Simulation summary

We ran LAK on r2SCAN geometries on a Zn atom (bonded to 4 O; 2.99 Å from the defect) at interstitial H (charge +1; as a hydroxyl; nearest metals Zn at 2.3 Å, Ga at 2.4 Å, In at 2.5 Å, In at 2.8 Å and Zn at 3.0 Å) in amorphous InGaZnO4 cooled from the melt at 3 K/ps (remark: such values missed their lab check; a learned potential made the glass; includes a lasting rearrangement of the glass) and found that its quadrupole coupling C_Q of ⁶⁷Zn is 21.9 MHz. We ran LAK on r2SCAN geometries on a Zn atom (bonded to 5 O; to 4 O without the defect; 2.46 Å from the defect) at interstitial H (charge +1; as a hydroxyl; nearest metals Zn at 2.4 Å, In at 2.4 Å, Zn at 2.5 Å, Zn at 2.7 Å and Zn at 2.7 Å) in amorphous 1:3:2 indium-gallium-zinc oxide (remark: such values missed their lab check; a learned potential made the glass) and found that its quadrupole coupling C_Q of ⁶⁷Zn is 28.3 MHz. We ran HSE06 on r2SCAN geometries on a Zn atom (bonded to 4 O; 3.95 Å from the defect) at an O vacancy (charge 0; the missing O was bonded to 1 In and 3 Zn; nearest metals Zn at 1.7 Å, Zn at 1.9 Å, In at 2.2 Å, Zn at 2.4 Å and Zn at 3.1 Å) in amorphous ternary oxide containing indium and zinc in a mole ratio of 1 to 3 (remark: such values missed their lab check; a learned potential made the glass; it may ionize in a larger cell) and found that its quadrupole coupling C_Q of ⁶⁷Zn is 20.4 MHz. We ran LAK on r2SCAN geometries on a Zn atom (bonded to 3 O; to 4 O without the defect; 1.74 Å from the defect) at an O vacancy (charge 0; the missing O was bonded to 1 In and 3 Zn; nearest metals In at 1.3 Å, Zn at 1.7 Å, Zn at 2.4 Å, Zn at 2.6 Å and Zn at 3.5 Å) in amorphous ternary oxide containing indium and zinc in a mole ratio of 1 to 2 (remark: such values missed their lab check; a learned potential made the glass) and found that its quadrupole coupling C_Q of ⁶⁷Zn is -18.7 MHz. When a Zn atom (bonded to 5 O; to 4 O without the defect; 3.96 Å from the defect) at an O vacancy holding two H (charge 0; as two H on metals; the missing O was bonded to 2 Ga and 1 Zn; nearest metals Ga at 1.7 Å, Zn at 1.9 Å, Ga at 2.9 Å, Zn at 3.4 Å and Zn at 3.6 Å) in amorphous ternary oxide containing gallium and zinc in a mole ratio of 1 to 5 is calculated with HSE06 on r2SCAN geometries (remark: such values missed their lab check; a learned potential made the glass; includes a lasting rearrangement of the glass), the quadrupole coupling C_Q of ⁶⁷Zn is 13.3 MHz. We ran HSE06 on r2SCAN geometries on a Zn atom (bonded to 4 O; 2.94 Å from the defect) at an O vacancy holding two H (charge +2; as one H on metal and a hydroxyl; the missing O was bonded to 1 Ga and 3 Zn; nearest metals Ga at 1.8 Å, Zn at 2.1 Å, Zn at 2.3 Å, Zn at 2.8 Å and Zn at 3.3 Å) in amorphous 1:3:6 indium-gallium-zinc oxide (remark: such values missed their lab check; a learned potential made the glass; the structure isn't a minimum in HSE06) and found that its quadrupole coupling C_Q of ⁶⁷Zn is -35.2 MHz. We ran LAK on r2SCAN geometries on a Zn atom (with a share of the trapped electrons; neighbours O at 1.99, 2.02 and 2.29 Å; nearest metal Ga at 2.51 Å; 1.57 Å from the defect) at an O vacancy (charge 0; the missing O was bonded to 2 Ga and 1 Zn; nearest metals Zn at 1.6 Å, Ga at 1.6 Å, Ga at 2.7 Å, Zn at 3.7 Å and Ga at 3.7 Å) in amorphous Ga-Zn oxide (Ga:Zn = 1:1) (remark: such values missed their lab check; a learned potential made the glass) and found that its quadrupole coupling C_Q of ⁶⁷Zn is 20.5 MHz and its field-gradient asymmetry η is 0.63. We ran r2SCAN meta-GGA on a Zn atom (bonded to 4 O at 1.89 to 2.01 Å) in amorphous 1:1:2 indium-gallium-zinc oxide (defect-free, quenched sample 3) (remark: such values missed their lab check; a learned potential made the glass) and found that its quadrupole coupling C_Q of ⁶⁷Zn is 18.3 MHz and its field-gradient asymmetry η is 0.88. We ran r2SCAN meta-GGA on a Zn atom (bonded to 4 O; 2.72 Å from the defect) at an O vacancy holding one H (charge -1; as H on metal; the missing O was bonded to 3 In; nearest metals In at 1.4 Å, In at 2.1 Å, In at 2.3 Å, Zn at 2.9 Å and Zn at 3.3 Å) in amorphous In-Ga-Zn oxide (In:Ga:Zn = 4:2:3) (remark: such values missed their lab check; a learned potential made the glass; it may ionize in a larger cell; metals trap two of the electrons, and in HSE06 such forms are almost never as stable as charge +1) and found that its quadrupole coupling C_Q of ⁶⁷Zn is -18.0 MHz and its field-gradient asymmetry η is 0.55. When a Zn atom (bonded to 4 O; 3.93 Å from the defect) at interstitial H (charge -1; as a hydroxyl; nearest metals Zn at 2.5 Å, In at 2.6 Å, In at 2.7 Å, Zn at 2.8 Å and In at 2.8 Å) in amorphous ternary oxide containing indium and zinc in a mole ratio of 1 to 1 is calculated with r2SCAN meta-GGA (remark: such values missed their lab check; a learned potential made the glass; it may ionize in a larger cell; metals trap two of the electrons, and in HSE06 such forms are almost never as stable as charge +1; includes a lasting rearrangement of the glass), the quadrupole coupling C_Q of ⁶⁷Zn is 23.6 MHz and the field-gradient asymmetry η is 0.40. We ran LAK on r2SCAN geometries on a Zn atom (bonded to 4 O at 1.96 to 2.01 Å) in amorphous In-Zn oxide (In:Zn = 1:5) (defect-free, quenched sample 2) (remark: such values missed their lab check; a learned potential made the glass; the sign means little, as η is near 1) and found that its quadrupole coupling C_Q of ⁶⁷Zn is 15.3 MHz. When a Zn atom (bonded to 5 O; 3.90 Å from the defect) at an O vacancy holding one H (charge -1; as H on metal; the missing O was bonded to 1 In, 1 Ga and 1 Zn; nearest metals Ga at 1.6 Å, In at 2.2 Å, Zn at 2.9 Å, In at 3.3 Å and In at 3.5 Å) in amorphous 5:1:6 indium-gallium-zinc oxide is calculated with HSE06 on r2SCAN geometries (remark: such values missed their lab check; a learned potential made the glass; it may ionize in a larger cell; metals trap two of the electrons, and in HSE06 such forms are almost never as stable as charge +1), the quadrupole coupling C_Q of ⁶⁷Zn is -13.2 MHz. When a Zn atom (bonded to 3 O; to 4 O without the defect; 3.72 Å from the defect) at interstitial H (charge -1; as a hydroxyl; nearest metals Zn at 2.3 Å, Zn at 2.4 Å, In at 2.5 Å, In at 2.7 Å and In at 3.3 Å) in amorphous 2:1:2 indium-gallium-zinc oxide is calculated with LAK on r2SCAN geometries (remark: such values missed their lab check; a learned potential made the glass; metals trap two of the electrons, and in HSE06 such forms are almost never as stable as charge +1; includes a lasting rearrangement of the glass), the quadrupole coupling C_Q of ⁶⁷Zn is 53.3 MHz. We ran HSE06 on r2SCAN geometries on a Zn atom (bonded to 4 O; 2.64 Å from the defect) at an O vacancy holding two H (charge +2; as one H on metal and a hydroxyl; the missing O was bonded to 4 Zn; nearest metals Zn at 2.0 Å, Zn at 2.3 Å, Zn at 2.3 Å, Zn at 2.3 Å and Zn at 3.5 Å) in amorphous 1:1:4 indium-gallium-zinc oxide (remark: such values missed their lab check; a learned potential made the glass) and found that its quadrupole coupling C_Q of ⁶⁷Zn is 25.6 MHz. When a Zn atom (bonded to 4 O; 3.73 Å from the defect) at an O vacancy holding one H (charge -1; as H on metal; the missing O was bonded to 4 In; nearest metals In at 1.9 Å, In at 2.4 Å, In at 2.7 Å, In at 2.9 Å and In at 3.5 Å) in amorphous 2:1:1 indium-gallium-zinc oxide is calculated with r2SCAN meta-GGA (remark: such values missed their lab check; a learned potential made the glass; it may ionize in a larger cell; metals trap two of the electrons, and in HSE06 such forms are almost never as stable as charge +1), the quadrupole coupling C_Q of ⁶⁷Zn is 20.5 MHz and the field-gradient asymmetry η is 0.67.